Computed values

Formula  System  Method  Remark  Bader charge of the attacked P [e]  Bader charge of the leaving O [e]
phosphorus-doped oxide (PSG) with 1 P per 8 Si (Si32P4O74 cell)  reaction P-O + H2S → P-SH + H-O of one molecule with one P-O bond, prior to gas exposure, at one typical 1.58 Å bond between the P to be attacked (bound to 4 O) and the leaving O (bound to 2 P, bond angle 132°)  r2SCAN+rVV10  the glass is a bond-switching model  3.76  -1.55